Task: estimate the HSE06 result for Mn4Li4CN2S [Pnc2, #30].
Answer: calculated least direct gap 0.32 eV

Task: estimate the r²SCAN+rVV10 result for ScBi2LaO6 [P-1, #2].
Answer: calculated least direct gap 3.05 eV

Q: What does HSE06 give for MgCuLiSiS4 [I-4, #82]?
A: The calculated least direct gap is 3.71 eV.

Task: estimate the r²SCAN+rVV10 result for Sb2SiS6 [P-4, #81].
Answer: calculated least direct gap 2.44 eV

Q: What does r²SCAN give for gallium oxide [I4/m, #87] (NSP calculation)?
A: The calculated least direct gap is 3.14 eV.
In experiments on Ga2O3 (β, C2/m), the smallest direct gap is 4.9 eV (ARPES).

Task: estimate the HSE06 result for Cu2GeSb2S6 [P-42c, #112].
Answer: calculated least direct gap 1.86 eV and calculated band gap with spin-orbit coupling 1.76 eV

Q: What does HSE06 give for Mg4V3O7 [R-3]?
A: The calculated least direct gap is 3.14 eV, the density is 4.50 g/cm³ and the energy above competing phases is -5 meV/atom.

Q: What does HSE06 give for AlNaTe2 [I-42d, #122]?
A: The calculated least direct gap is 3.09 eV and the calculated band gap with spin-orbit coupling is 2.90 eV.

Q: What does HSE06 give for Re2Ba3O9 [C2, #5]?
A: The calculated least direct gap is 1.61 eV, the density is 7.68 g/cm³ and the energy above competing phases is 6 meV/atom.

Q: What does HSE06 give for Al2SbAs [R3m, #160]?
A: The calculated least direct gap is 1.19 eV.

Task: estimate the HSE06 result for FeOsO4 [P2/c].
Answer: calculated least direct gap 1.64 eV

Task: estimate the r²SCAN+U result for Ti2WO6 [Pmn21].
Answer: calculated least direct gap 1.40 eV

Q: What does r²SCAN give for PtY2O5 [Pbcn, #60]?
A: The calculated least direct gap is 2.50 eV.

Task: estimate the HSE06 result for NaBa3Sr6Gd3PtTe12 [P1].
Answer: calculated least direct gap 0.61 eV

Task: estimate the HSE06 result for SrZrB2O6 [R-3, #148].
Answer: calculated least direct gap 6.50 eV and calculated band gap with spin-orbit coupling 6.49 eV

Q: What does HSE06 give for PrB2O4Cl [P-1, #2] (remark: 4f levels left out)?
A: The calculated least direct gap is 6.64 eV.